compound, space group, functional, WF [eV]
MoZn₇(1 1 0), Fm3̄m, r²SCAN, 4.3